| Compound | Symmetry | Case | Method | Remark | Result | lab value |
|---|---|---|---|---|---|---|
| tetragonal intermetallic AuInPd₂ | P4/mmm | - | HSE | - | density of states within about 0.2 eV of the Fermi energy 0.310 states/eV per atom; Hill shear modulus 27.79 GPa; aggregate Young's modulus Y (VRH) 78.31 GPa; C11 149.9 GPa; C12 144.0 GPa; C13 137.2 GPa | - |
| Ca2PdAgP2 | P-6m2 | on the lattice of Ca2PdCuP2 | rVV10 | - | density of states within about 0.2 eV of the Fermi energy 0.196 states/eV per atom | - |
| tetragonal intermetallic BaScIn₂ | P4/mmm | - | vdW-DF-cx | - | density of states within about 0.2 eV of the Fermi energy 0.755 states/eV per atom; mean Fermi velocity ⟨v_F⟩ 3.907 10⁵ m/s | - |
| Ba2Zn4AlGaPb2 | Amm2 | - | HSE | doubtful | density of states within about 0.2 eV of the Fermi energy 0.327 states/eV per atom | - |
| monoclinic intermetallic WMo₄ | C2/m | - | r2SCAN+SOC | - | density of states within about 0.2 eV of the Fermi energy 0.548 states/eV per atom | - |
| cubic intermetallic RuZn₆ | Fm3̄m | - | vdW-DF-cx | - | density of states within about 0.2 eV of the Fermi energy 0.387 states/eV per atom | - |
| tetragonal intermetallic Pt₂AgAu₅ | I4/mmm | -3% axial strain in the [110] direction | HSE | - | density of states within about 0.2 eV of the Fermi energy 0.275 states/eV per atom; E(ε) − E(0) 3.714 meV atom⁻¹; applied uniaxial stress (σ > 0 for tension) -2.023 GPa | - |
| orthorhombic V₂B₃ (vanadium boride) | Cmcm | - | GGA-PBEsol | - | density of states within about 0.2 eV of the Fermi energy 0.386 states/eV per atom | - |
| trigonal intermetallic NiCuPb₂ | P3̄m1 | in the unit cell of NiCuSb₂ | GAM | - | density of states within about 0.2 eV of the Fermi energy 0.468 states/eV per atom; mean Fermi velocity ⟨v_F⟩ 8.146 10⁵ m/s | - |
| rhombohedral intermetallic CdAg | R3̄m | - | GGA-PBEsol | - | density of states within about 0.2 eV of the Fermi energy 0.281 states/eV per atom; isotropically averaged Drude plasma energy 8.855 eV; ω_p (basal plane) 8.818 eV; c-axis Drude plasma frequency 8.928 eV; direction-averaged ρλ 9.091 10⁻¹⁶ Ω m²; ρλ perpendicular to the c-axis 9.011 10⁻¹⁶ Ω m² | - |
| L12 MnNi₃ | - | -1% axial strain in the [110] direction | GGA-PBEsol | - | density of states within about 0.2 eV of the Fermi energy 1.142 states/eV per atom; mean Fermi velocity ⟨v_F⟩ 2.371 10⁵ m/s; spin polarization near E_F 14.72 %; largest atomic spin magnetic moment 3.030 μ_B; E(ε) − E(0) 1.023 meV atom⁻¹; applied uniaxial stress (σ > 0 for tension) -3.049 GPa | unstrained MnNi3 (Pm-3m): ordered moment = 3.2 μB (for Mn, ordered alloy) |
| NiIn2 | P4/mmm | - | HSE | - | density of states within about 0.2 eV of the Fermi energy 0.392 states/eV per atom; mean Fermi velocity ⟨v_F⟩ 9.161 10⁵ m/s; Hill shear modulus 40.07 GPa; aggregate Young's modulus Y (VRH) 104.6 GPa; C11 153.8 GPa; C12 42.43 GPa | - |